a-Si0.89Ca0.11O1.89 / r2SCAN+rVV10 (remark: a learned potential made the glass) / specific heat capacity in the harmonic approximation at 100 K 0.272 kJ/(kg K) / specific heat capacity in the harmonic approximation at 150 K 0.421 kJ/(kg K) / specific heat capacity in the harmonic approximation at 200 K 0.544 kJ/(kg K) / specific heat capacity in the harmonic approximation at 250 K 0.647 kJ/(kg K) / specific heat capacity in the harmonic approximation at 300 K 0.734 kJ/(kg K) / specific heat capacity in the harmonic approximation at 400 K 0.865 kJ/(kg K)
amorphous aluminum hafnium silicon oxynitride (Hf/(Al+Hf+Si) = 0.28, Si/(Al+Hf+Si) = 0.12, N/(N+O) = 0.3) / r2SCAN+rVV10 (remark: a learned potential made the glass) / specific heat capacity in the harmonic approximation at 500 K 0.565 kJ/(kg K) / specific heat capacity in the harmonic approximation at 600 K 0.593 kJ/(kg K)
amorphous Fe0.61Y0.21Si0.18 alloy / r2SCAN (remark: a learned potential made the glass) / specific heat capacity in the harmonic approximation at 500 K 0.420 kJ/(kg K) / specific heat capacity in the harmonic approximation at 600 K 0.424 kJ/(kg K)
a-Ge0.41As0.2Sb0.08Te0.31 / r2SCAN+rVV10 (remark: a learned potential made the glass) / specific heat capacity in the harmonic approximation at 100 K 0.194 kJ/(kg K) / specific heat capacity in the harmonic approximation at 150 K 0.227 kJ/(kg K) / specific heat capacity in the harmonic approximation at 200 K 0.242 kJ/(kg K) / specific heat capacity in the harmonic approximation at 250 K 0.250 kJ/(kg K) / specific heat capacity in the harmonic approximation at 300 K 0.254 kJ/(kg K) / specific heat capacity in the harmonic approximation at 400 K 0.259 kJ/(kg K)